NaCuSe in P4/nmm, #129, +2% uniaxial strain along [110], other dimensions held by DFT (PBEsol) → nearest-neighbor distance averaged over all atoms 2.666 angstrom, smallest first-neighbour distance of copper 2.519 angstrom, maximum first-shell bond length around copper 2.519 angstrom
ordered Ta₀.₅Nb₀.₅N in P3m1, #156 by DFT (PBEsol) → volume 13 Å³ per atom